We ran r2SCAN meta-GGA on Ga$_{3}$Zn$_{3}$SbAs$_{2}$S$_{3}$ [#8] and found that its density is 4.803 g/cm³, its mean distance to the nearest neighbour is 2.392 Å, its lattice constant a is 6.906 Å, its lattice constant b is 11.97 Å, its lattice constant c is 6.863 Å and its β of the conventional cell is 109.5 °.

We ran HSE06 hybrid DFT on Ba2Pd2SiGe5 [Amm2] (+3.6% shear strain between [010] and [100]) and found that its calculated band gap is 0.0 eV.